Calculated properties

A sulfur substitutional on nitrogen (site 4 of 4) in Ti5VN3 (titanium vanadium nitride) (Cmmm, no. 65) (1 of 12 replaced) was studied in SOGGA11, where its substitution energy equals 2.11 eV.

Zn substituting for Al in BaAgAlH6 (F-43m) (1 in 4) was studied in PBEsol (remark: doubtful), where its substitution energy equals 1.08 eV.

Sn substituting for Pt (next to 2 Cu and 10 Pt) in Pt7Cu (Fm-3m) (1 in 28) was studied in r2SCAN (remark: doubtful), where its substitution energy equals -1.12 eV.

Within r2SCAN, a tellurium substitutional on iodine (site 2 of 4) in RaI4 (radium iodide) (P-1, no. 2) (1 of 24 replaced) (remark: doubtful: the cells may differ in a second way, such as a distortion that only some of them made, so their differences needn't come from the stated change) is found to have a substitution energy of 1.51 eV.